First-principles data

Compound; Method; Shortest adatom–B bond length at the saddle point of the hop with the lowest activation energy [angstrom]; Δz from the clean surface's topmost atom, at the saddle point of the hop with the lowest activation energy [angstrom]; Bader charge at the saddle point of the lowest-barrier hop [e]; abs(μ_spin) on the adatom (Hirshfeld, easiest-hop saddle) [μ_B]
Sn adatom (single, isolated) on monolayer h-BN; r2SCAN+rVV10; 3.15; 3.01; 0.02; 1.78